Simulation summary

crystal & space group & system & method & remark & result \\
\hline
amorphous Si$_{2}$N$_{2}$O with 1.7 × 10¹⁴ NH$_{2}$/cm², 3.4 × 10¹⁴ OH/cm² and 3.4 × 10¹⁴ NH/cm² & - & etch step (*N)(*O)2SiF + H2O(g) → (*O)2SiF(OH) + *NH (H2O breaking the Si-N back bond), Si with F at 1.59 Å, O at 1.62 and 1.62 Å and N at 1.70 Å in the initial state, 1.70 Å bond ruptured, 1.18 nm² per cell & r2SCAN+rVV10 & its edge-sharing tetrahedra may be unusually reactive; one patch of a glass that a learned potential made; one site of one small amorphous model; the path runs on past a lower adduct; the surface is metastable, as it has a lower form & zero-point correction to the reaction energy (from the separated reactants to the product) 0.09 eV \\
corundum (alumina) & - & vacancy-N pair (VO–NO), spin-polarized, total moment 0 μB at charge state +3 and 1 μB at charge state +2, not the lowest-energy structure but a metastable one at charge state +2 & HISS & it has rearranged away from the named sites; a lower electronic state was found; other motions may carry the capture; the carrier moves to other atoms on the way, and a lower barrier may exist; one vibration describes it poorly; such barriers missed their lab check, and real ones can be far lower & Marcus capture barrier (electron capture at charge +3) 0.73 eV \\
rutile germanium dioxide & P4$_{2}$/mnm, No. 136 & Si-Al pair (SiGe–AlGe), charge state -1, C_2v symmetry & RPBE at r2SCAN's lattice & - & mean distance from Si to 4 O neighbours (for the defect's Si) 1.788 Å; mean distance from Al to 6 O neighbours (for the defect's Al) 1.892 Å \\
hydroxylated monoclinic ZrO$_{2}$ (-111) facet with 4.5 μ-OH groups per nm² & - & Zr atom (bonded to 4 N, and to 2 O of the surface) of intact adsorbed Zr(NMe2)4, adsorbate coverage of 0.75 per nm² & PBEsol ΔSCF on r2SCAN+rVV10 geometries & not checked against measurements; a bond of the surface opens; less sure for a transition metal in a compound & core-level Zr 3d5/2 binding-energy shift (relative to Zr bonded to 4 N in gaseous Zr(NMe2)4) 0.32 eV \\
w-aluminum nitride & - & C-Be pair (CN–BeAl), charge -1, spin 1/2, about C3v symmetry, nucleus: Al with 4 N at 1.88 to 1.90 Å, 4.32 Å from the atom with the most spin, mean of 6 alike & PBEsol on HSE06 geometries & - & quadrupole coupling eQVzz/h of ²⁷Al 2.12 MHz; net spin on the atom (in its Voronoi cell) 0.002 electrons \\
an O vacancy in amorphous In-Ga-Zn oxide (In:Ga:Zn = 1:1:4) & - & 156-atom sample no. 4 & r2SCAN + transition-state theory & a learned potential made the glass; not checked against measurements; corrected for the glass's own relaxation & log10 of the defect's diffusivity in cm²/s (at 100 °C, Fermi level at the conduction band minimum, with trapping at charge 0) -21.0; log10 of the defect's diffusivity in cm²/s (at 200 °C, Fermi level at the conduction band minimum, with trapping at charge 0) -16.9; log10 of the defect's diffusivity in cm²/s (at 300 °C, Fermi level at the conduction band minimum, with trapping at charge 0) -14.1; log10 of the defect's diffusivity in cm²/s (at 400 °C, Fermi level at the conduction band minimum, with trapping at charge 0) -12.1 \\
amorphous oxide of In and Ga in the atomic ratio 1:5 & - & O atom (bonded to 3 Ga; 3.02 Å from the defect) at an O vacancy (charge 0; the missing O was bonded to 3 Ga; nearest metals Ga at 1.5 Å, Ga at 1.8 Å, Ga at 2.4 Å, Ga at 2.9 Å and In at 3.6 Å) & DFT-r2SCAN & not checked against measurements; a learned potential made the glass; with the core hole its sign may differ & initial-state O 1s binding-energy shift (relative to its element's mean in the defect-free film) -0.38 eV; initial-state O 1s binding-energy shift (relative to the same atom without the defect) -0.14 eV \\
niobium diboride & P6/mmm, No. 191 & Na$_{i}$ migration & DFT-r2SCAN & - & magnetic moment of Na (in the lowest state) 0 μB; relaxation volume (in the lowest state) 22.5 Å³; shortest Na-B distance (in the lowest state) 2.08 Å; shortest Na-Nb distance (in the lowest state) 2.59 Å \\
amorphous In2O3 & - & O atom (bonded to 4 In; 3.35 Å from the defect) at an O vacancy holding two H (charge 0; as two H on metals; the missing O was bonded to 4 In; nearest metals In at 2.1 Å, In at 2.2 Å, In at 2.4 Å, In at 2.9 Å and In at 3.9 Å) & DFT-r2SCAN & not checked against measurements; a learned potential made the glass; with the core hole its sign may differ & initial-state O 1s binding-energy shift (relative to its element's mean in the defect-free film) -0.28 eV; initial-state O 1s binding-energy shift (relative to the same atom without the defect) -0.12 eV \\
clean Ru(0001) surface & - & band of the skeletal bend at C bonded to O, two Ru and W (mixed with the W-C stretch of C bonded to O and W; the 2nd highest in wavenumber of 3 such; one mode per cell) at the reacting site after the step W(CO)6 → W(CO)5* + CO*, cell area 1.0 nm² & r2SCAN+rVV10 & such values missed their lab check in r2SCAN+rVV10; the product may have lower forms & harmonic wavenumber 394 cm-1 \\
N vacancy with added OH near the interface of Si3N4 on the polar faces of GaN & - & 1.4 Å from the Si$_{3}$N$_{4}$/Ga-face GaN(0001) interface (interface 1), on the GaN side & TASK & one site in one model; shallow levels aren't counted; the passivant doesn't stay bonded at the defect; includes a wider rearrangement of the stack & stable charge with the Fermi level at the VBM of GaN 2 e; stable charge with the Fermi level at the CBM of GaN 0.00 e \\
amorphous InGaZnO4 of low density (5.24 g/cm³) & - & O atom (neighbours Ga at 1.82 Å (which has 5 O), Ga at 1.89 Å (4 O), In at 2.09 Å (5 O)), defect-free, quenched sample 7, rearranged to a lower form, 1 eV broadening, energy scale calibrated to ZnO's measured peak & LAK with a full core hole on r2SCAN geometries & not checked against measurements; a learned potential made the glass & peak cross-section of the O K-edge absorption (1st of 2 peaks) 0.81 Mb; peak cross-section of the O K-edge absorption (2nd of 2 peaks) 1.18 Mb \\
Mo replacing Rh at the coincidence interface of RhAl(110) with O-terminated α-quartz SiO$_{2}$(0001) & - & A = 1.25 nm² per solute, coincidence lattice of 10:6 surface meshes, azimuthal rotation 0°, SiO$_{2}$ strained by 0.9% and -1.1% & RPBE & the same calculation in r2SCAN missed its lab check; an idealized interface, with no sites tried inside the SiO2; the partner has distorted; the conductor would break within itself first; the fracture surfaces are metastable; the bare oxygen-rich face may have a lower form & Rice-Wang change in the work of separation per solute atom (negative if embrittling) (solute on the RhAl fracture surface) 0.65 eV \\
amorphous 1:2:1 indium-gallium-zinc oxide & - & In atom (with a share of the trapped electrons; neighbours O at 2.04, 2.17 and 2.20 Å; nearest metal Ga at 2.85 Å; 1.79 Å from the defect) at an O vacancy (charge 0; the missing O was bonded to 1 In, 1 Ga and 1 Zn; nearest metals Ga at 1.7 Å, In at 1.8 Å, Zn at 1.9 Å, Ga at 3.7 Å and In at 4.0 Å) & LAK on r2SCAN geometries & such values missed their lab check, which had only other elements; a learned potential made the glass; the sign means little, as η is near 1 & quadrupole coupling C_Q of ¹¹⁵In -332 MHz; field-gradient asymmetry η 0.90 \\
Sn_In near the a-Al$_{2}$O$_{3}$/a-In$_{3}$GaZn$_{2}$O$_{8}$ interface & - & 0.0 Å into the amorphous Al2O3 from interface 1, at a site bonded to 5 O, Fermi level at the VBM of amorphous In3GaZn2O8, against grey Sn and tetragonal In & DFT-r2SCAN & one site in one model; not checked against measurements & formation energy (charge +1) -1.20 eV \\
zb-GaN:Sr,Ti with Sr on 16.7% and Ti on 16.7% of cation sites & - & stress-free, Ga$_{32}$Sr$_{8}$Ti$_{8}$N$_{48}$ SQS supercell, one configuration & r2SCAN+rVV10 & - & volume per cation site 25.47 Å³ \\